Simulation summary

* Ni (space group Fm-3m), (112) slab, unreconstructed, vicinal to (111): PBEsol (remark: not checked against measurements) work function 4.89 eV [expt.: Ni (Fm-3m): work function = 5.03 eV (Richardson plot, bulk metal, thermionic emission)]